Simulation summary

Si: the Si(001) surface with 2 Cl and 1 O added, structure 88a0de
functional: PBEsol
ΔE vs. initial structure: -0.47 eV